Computed values

Q: What does optPBE-vdW give for NiCo₆Ag (space group P4/mmm) (at 6 gigapascals)?
A: The magnetic moment is 1.3 μB/atom.

Q: What does BLYP give for MoFe₂Pt₃ (space group P4/mmm) (remark: doubtful: it includes the strain energy of another functional's geometry)?
A: The formation energy is -0.2 eV/atom.

Q: What does r2SCANh give for ZrGeO4 (space group I41/a)?
A: The computed smallest direct gap is 5.703 eV.

Task: estimate the HSE06 result for PdCu₂Sn₄ (space group C2/m).
Answer: computed band gap 0.0 eV